Calculated properties

Compound; Case; Functional; Remark; Site-projected net spin of p character (PAW sphere) [electrons]
w-AlN; pair made of Zn incorporated on the Al sublattice and Zn incorporated on the Al sublattice, charge +1, spin 3/2, about Cs symmetry, nucleus: N with 3 Al at 1.89 to 1.91 Å and 1 Zn at 2.17 Å, with the most spin, mean of 2 alike; DFT-HSE06; -; 0.392
baddeleyite (ZrO₂); Ni incorporated on the Zr sublattice, charge +2, spin 1, about C1 symmetry, nucleus: O with 1 Ni at 2.00 Å and 3 Zr at 2.19 to 2.66 Å, 2.93 Å from the atom with the most spin; DFT-HSE06; a lower, rearranged state exists; 0.074